DFT results

Task: estimate the VASP (PBEsol with hybrid band edges) result for a crystal of InP grown at anion share 0 and a temperature of 950 °C, with magnesium doping of 10^17.3 per cm³.
Answer: log10 of the hole concentration in cm⁻³ 17.26, acceptor ionisation energy 0.0331 eV, log₁₀ of the solubility C_sol in cm⁻³ 19.98 and chemical potential excess over saturation -0.659 eV

Task: estimate the DFT-HSE06 result for Ac2O2(SO4) (C2/c).
Answer: calculated Eg^dir 6.54 eV

Q: What does r²SCAN+rVV10 give for ThNH (F-43m)?
A: The magnetization M is 0.00 Bohr magnetons per atom.

Task: estimate the r²SCAN ΔSCF with a full core hole result for the NC–Si–CH2–Si–NH2 surface dimer under −1.35% strain.
Answer: Si 2p CLS (right atom) 0.58 eV

Task: estimate the r²SCAN (on a learned potential's structures, which DFT didn't relax again where its forces were small, with any size correction from that potential's own relaxations) result for Ca3AsN (Im-3) (ion: Ca, by: vacancy, directions: 1).
Answer: Ca migration energy Em (vacancy mechanism) 0.45 eV

Q: What does DFT-r2SCAN give for SrY4S5 (I4/mmm)?
A: The atomic volume is 22.1 A^3/atom.

Task: estimate the DFT-r2SCAN result for the (12-32) surface of Ra3LaCoO6 (R-3c) (another cut, no spin) (remark: may be polar).
Answer: specific surface energy 0.87 J/m²

Task: estimate the DFT-r2SCAN result for Si: the Si(001) surface with 3 O and 1 H added, structure 844ce3.
Answer: E − E_initial -8.89 eV

Q: What does DFT-HSE06 give for Ge(111) with coverages θ_Cl = 2/3 and θ_N = 1/3 at strain ε = +1%?
A: The IE is 6.02 eV and the χ is 5.56 eV.

Q: What does the study of a defect (r²SCAN, against HSE06's band edges) give for the point defect H_i in Li3Mg2SbTe2 (P3m1)?
A: The defect formation energy of interstitial hydrogen in the +1 charge state for EF at the top of the valence band is 1.17 eV and the defect formation energy at mid-gap under the most favorable growth conditions is 1.79 eV.

Task: estimate the DFT code (r²SCAN) result for 675 °C-annealed MoS2 with a WS2 content of 25% and tantalum doping of 10^18.5 cm⁻³ (growth conditions: 1100 °C, anion share 0, 10^−4 bar hydrogen) (remark: hydrogen from H2 or its compound with the anion, whichever gives it the lower chemical potential).
Answer: log10 of the hole concentration in cm⁻³ 18.00, log₁₀ of the solubility C_sol in cm⁻³ 20.86 and chemical potential excess over saturation -1.25 eV

Q: What does a learned potential, on a structure that the potential relaxed and DFT didn't give for LiSrPd (P63/mmc)?
A: The mean atomic volume of the structure optimised with a machine-learned potential and not with DFT is 23.56 A^3/atom, the MLIP formation energy (MLIP-relaxed structure, no DFT relaxation) is -0.391 eV/atom and the ML-potential decomposition energy (negative if stable, structure relaxed by the potential and not by DFT) is 37 meV per atom.

Task: estimate the DFT-r2SCAN result for AcS (Fm-3m).
Answer: ΔHf -2.30 eV/atom

Q: What does r²SCAN+rVV10 give for the (10-10) surface of LiZrTe2 (P-3m1)?
A: The specific surface energy is 0.62 J/m².

Task: estimate the DFT-r2SCAN result for the BaRu4B4 (110) surface (P42/n).
Answer: specific surface energy 1.53 J/m²

Q: What does our DFT code (r²SCAN) give for GaP doped to 10^19.3 cm⁻³ with zinc, grown at 720 °C in 10^−1 bar of hydrogen with the anion chemical potential a fraction 0.9 of the way from the anion-poor to the anion-rich limit, and subsequently annealed at 550 °C?
A: The log10 of the hole concentration in cm⁻³ is 19.30, the acceptor ionisation energy is 0.0431 eV, the compensating charge density (log10 of the value in cm⁻³) is 16.52 and the chemical potential excess over saturation is 0.0647 eV.